AlN, Ru dopant on an Al site (Ru_Al), charge +2, spin 1/2, about Cs symmetry | PBEsol on HSE06 geometries | net unpaired spin on all aluminum atoms combined 0.08 electrons | net unpaired spin on all nitrogen atoms combined 0.34 electrons | net unpaired spin on all ruthenium atoms combined 0.58 electrons